[r2SCAN] alpha-Y2Si2O7: calculated band-gap energy = 5.46 eV